| Compound | Symmetry | Case | Functional | Remark | Result |
|---|---|---|---|---|---|
| ScBi3Se6 | P21/m | (010) surface, 6.0 Å film | r2SCAN | - | electron affinity χ 4.23 eV |
| monoclinic Ga4PdSc | P2_1/m, #11 | neutral V_{Pd}, pure-element reservoirs, 24-atom supercell | N12 | doubtful: it includes the strain energy of another functional's geometry | formation energy E_f 1.82 eV |
| tetragonal Pd2ScLa(110) surface | P4/mmm, #123 | 7.2 Å thick film | LDA | doubtful: it includes the strain energy of another functional's geometry | E_surf 1.13 J m⁻² |
| VHfTaO6 | P42nm | (100) surface, 9.5 Å film | r2SCAN | - | E_surf 1.36 J m⁻² |